Calculated properties

Calculations on rhombohedral AuSb3 in R-3m with r2SCAN+rVV10 yield a free-carrier plasma frequency of 8.81 eV, an rms band velocity at the Fermi level of 12.9 ×10⁵ m/s, a resistivity–mean free path product (ρλ) of 8.81 ×10⁻¹⁶ Ω m², an ω_p,min of 8.60 eV, a maximum Drude plasma frequency of 9.21 eV and a ρλ along the most favorable axis of 8.35 ×10⁻¹⁶ Ω m². With r2SCAN, we obtain for hexagonal HfCuGa in P63mc a free-carrier plasma frequency of 2.69 eV, an rms band velocity at the Fermi level of 4.84 ×10⁵ m/s, a resistivity–mean free path product (ρλ) of 35.1 ×10⁻¹⁶ Ω m², an ω_p,min of 1.96 eV, a maximum Drude plasma frequency of 2.99 eV and a ρλ along the most favorable axis of 29.3 ×10⁻¹⁶ Ω m².